## elementary step (CH3)2NNH2(ad) → CH3N(CH2)NH2(ad) + H(ad) on acac-modified Ru(0001) (ligand density 2.5 nm⁻²), 1.59 nm² cell, acac: acetylacetonate
RPBE//rev-vdW-DF2 results
remark: the clean surface's cell may differ in width
transition-state energy relative to that on the clean surface, both referenced to the gas phase: 0.59 eV